NbYPb2O6 [C2/m], (001) biaxial strain, ε = +0.8%
functional: PBEsol
calculated E_gap: 1.94 eV

Ni3NbSi2 [C2/m]
functional: PET-OMat-S (machine-learned potential)
Hill shear modulus: 75.57 GPa
E_VRH: 200.1 GPa
Poisson's ratio (Hill): 0.324
longitudinal sound velocity vl (polycrystalline): 6.399 km s⁻¹
S-wave velocity of the polycrystalline material: 3.263 km s⁻¹
elastic Debye temperature θD: 466.8 K

chalcopyrite cadmium tin phosphide [I-42d], [110]–[001] shear strain: +5.4%
functional: HSE06
calculated minimum direct energy gap: 1.024 eV
hole eff. mass (directional harmonic avg.): 0.188 m₀
E_strain: 10.30 meV/atom
shear stress: 2.394 GPa
expt.: unstrained CdSnP2 (I-42d): band gap 1.2 eV

CuScTe2 [R-3m]
functional: r2SCAN+rVV10
cell volume per atom: 23.9 Å³ per atom

CoAgSn2 [P-3m1]
functional: PET-OMat-S (machine-learned potential)
elastic tensor component C44: 33.40 GPa
Poisson's ratio (Hill): 0.346
longitudinal sound velocity vl (polycrystalline): 3.686 km s⁻¹
S-wave velocity of the polycrystalline material: 1.790 km s⁻¹
elastic Debye temperature θD: 219.4 K

WY6S12 [R-3], (0001) biaxial strain, ε = -0.8%
functional: GLLB-SC
hole eff. mass (directional harmonic avg.): 0.673 m₀

InMgAsSe [R3m]
functional: SevenNet-0 (machine-learned potential)
remark: without LO-TO splitting
highest optical phonon frequency at Γ: 248 cm^-1

Ni2Lu [Fd-3m], in the ScNi2 lattice
functional: HSE06
mean density of states in a window of roughly ±0.2 eV centred on EF: 0.346 states/eV per atom
spin polarisation in the vicinity of the Fermi level: -19.13 %
maximum local spin moment: 0.097 Bohr magnetons

GaAlO3 [C2/c], (001) biaxial strain, ε = +1.6%
functional: PET-OMAD-S (machine-learned potential)
cell volume per atom: 10.1 Å³ per atom

InYSe3 [R3m]
functional: r2SCAN+D3(BJ)
compression modulus: 35 GPa

SnCuSb2 [I-42d], under 4.5 GPa pressure
functional: r²SCAN
volumetric change: -6.829 %

Ga2ZnCo9 [P4/mmm], under 8 GPa pressure
functional: PET-OMat-S (machine-learned potential)
cell volume per atom: 11.1 Å³ per atom